Hf substituting for one N atom in the outermost layer of the TiN(100) surface, Hf relaxes off the site / rev-vdW-DF2 (remark: metastable, as the impurity lies lower away from the site) / Δz of Hf from the topmost clean-surface atoms (positive outward): 1.48 Å / Hf offset from the lattice site: 1.48 Å / shortest d(Hf–Ti): 2.76 Å / shortest d(Hf–N): 3.36 Å / Hf Bader charge: -0.23 e / largest shift in a host atom's position: 0.14 Å